Simulation summary

Crystal  Case  Method  Remark  Largest harmonic vibrational wave number ν̃ [cm-1]
uncharged aqueous species [Mn(C₅H₇O₂)(OH)(H₂O)₂]  distorted trigonal bipyramidal, sextet, ligand bound by 2 carbonyl O; ligand, in any protonation state: acetylacetonate  B3LYP-D4/C-PCM with no outer waters  -  3834
aqueous [Ge(C6H4O2)2(OH)2]²⁻  octahedral, singlet, ligand bound by 4 phenolic O; ligand, in any protonation state: catecholate  B3LYP-D4/C-PCM with no outer waters  -  3817
SbOF₄(OH)²⁻ ion in water solution  singlet state, octahedral geometry  B3LYP-D4/C-PCM with no outer waters  -  3770
aqueous [Te(PO4)(OH)5]²⁻  octahedral, singlet, ligand bound by 1 phosphoryl O; ligand, in any protonation state: phosphate  B3LYP-D4/C-PCM with no outer waters  -  3739
aqueous [Cr(C2H6NO)(H2O)4]²⁺  octahedral, quartet, ligand bound by 1 alcohol O and 1 amine N; ligand, in any protonation state: ethanolamine  B3LYP-D4/C-PCM with no outer waters  -  3802
aqueous [Ir(C2H7NO)(H2O)4]³⁺  octahedral, singlet, ligand bound by 1 alcohol OH and 1 amine N, protonated at coordinated alcohol O; ligand, in any protonation state: ethanolamine  B3LYP-D4/C-PCM with no outer waters  -  3776
[Cr(H₃SiO₄)₂(H₂O)₄]⁺ in aqueous solution  octahedral, quartet, ligand bound by 2 O, protonated at O ×6; ligand, in any protonation state: silicate  B3LYP-D4/C-PCM with no outer waters  -  3819
[Ce(C₄H₅NO₄)(H₂O)₆]⁺ in aqueous solution  tricapped trigonal prismatic, doublet, ligand bound by 1 amine N and 2 carboxyl O; ligand, in any protonation state: iminodiacetate  B3LYP-D4/C-PCM with no outer waters  a structure keeps a stray imaginary mode  3846
uncharged aqueous species [MoO(C₅H₇O₂)(OH)₂(H₂O)]  distorted octahedral, doublet, ligand bound by 2 carbonyl O; ligand, in any protonation state: acetylacetonate  B3LYP-D4/C-PCM with no outer waters  -  3835
aqueous [MgBr(H2O)5]⁺  octahedral, singlet  B3LYP-D4/C-PCM with no outer waters  -  3837
Ru(C₂O₄)₂(OH)(H₂O)²⁻ ion in water solution  octahedral, doublet, ligand bound by 4 carboxyl O; ligand, in any protonation state: oxalate  B3LYP-D4/C-PCM with no outer waters  -  3796
uncharged aqueous species [VOF(OH)(H₂O)₃]  distorted Oh, 2S+1 = 2  B3LYP-D4/C-PCM with no outer waters  -  3849